Simulation summary

- monoclinic lutetium scandium tantalum oxide (LuSc₅Ta₂O₁₄) (C2), (001)-plane biaxial strain: +3.6%: PET-MAD-S 1.6+D3(BJ) (machine-learned potential) energy relative to the unstrained cell 24.31 meV/atom, mean in-plane stress, positive in tension 8.933 GPa